{"formula": "cubic CaCuSiY", "sg": "F-43m", "xc": "HSEsol", "bulk modulus [GPa]": 66}
{"formula": "Ta3W2Ru", "sg": "Cmm2", "xc": "r2SCAN", "density of states within about 0.2 eV of the Fermi level [states/eV per atom]": 0.761, "Drude plasma energy (mean over directions) [eV]": 5.367, "resistivity times mean free path, ρλ (mean over directions) [10⁻¹⁶ Ω m²]": 10.04}
{"formula": "hexagonal AgSnZn", "sg": "P6_3mc", "xc": "MS1", "density of states within about 0.2 eV of the Fermi level [states/eV per atom]": 0.477}
{"formula": "triclinic H2InS2Tl", "sg": "P-1", "xc": "HSE06+D3(BJ)", "volume [Å³/atom]": 21.9}